Calculated properties

With DFT (r2SCAN), we obtain for NbSn (Cmcm) an absorption of a small sphere in water (400 to 700 nm) of 12 μm²/μm³ and an absorption of a small sphere in water (700 to 1350 nm) of 4.3 μm²/μm³.
With DFT (r2SCAN), we obtain for tetragonal Pt3V2 (I4/mmm, tetragonal) a formation energy of -0.61 eV per atom.